| Formula | System | Theory | Remark | Insertion energy of the intact molecule from the gas phase to a site beside the bond in the empty glass [eV] |
|---|---|---|---|---|
| hydrogenated amorphous SiC with 42 atomic percent hydrogen (simulated as Si40C44H60) | reaction Si-CH3 + HBr → Si-Br + CH4 of one molecule with one Si-CH3 bond, at one 1.89 Å bond picked as typical, with the attacked Si bonded to 3 C and 1 Si, and the leaving C to 3 H and 1 Si at angles of 107°, 107° and 119° to the bond | r²SCAN on r²SCAN+rVV10 geometries | not checked against measurements; the glass is a bond-switching model | -0.23 |
| silicon (amorphous, hydrogenated, 10 at.% H, cell formula H12Si108) | reaction Si-Si + HCl → Si-Cl + H-Si of one molecule with one Si-Si bond, one typical bond, r = 2.41 Å, CN = 4 for the attacked Si and 4 for the leaving Si, all neighbors Si, leaving-atom angles to the bond 90°/107°/118° | rev-vdW-DF2 on r²SCAN+rVV10 geometries | not checked against measurements; a learned potential made the glass; some cells of the glass have a lower form | 0.23 |
| P-doped amorphous SiO2 (PSG) with eight Si atoms for every P atom (simulation cell Si32P4O74) | reaction P-O + HBr → P-Br + H-O of one molecule with one P-O bond, attack on P in one PO4 unit, breaking a representative 1.55 Å bond to the O that bridges 1 P and 1 Si at 152° | r²SCAN on r²SCAN+rVV10 geometries | not checked against measurements; the glass is a bond-switching model | 0.26 |
| amorphous As2Se3 | reaction Se-Se + H2 → Se-H + H-Se of one molecule with one Se-Se bond, at one 2.37 Å bond picked for a low product, with the attacked Se bonded to 1 Se and 1 As, and the leaving Se to 1 Se and 1 As at an angle of 97° to the bond | r²SCAN on r²SCAN+rVV10 geometries | not checked against measurements; a learned potential made the glass | 0.30 |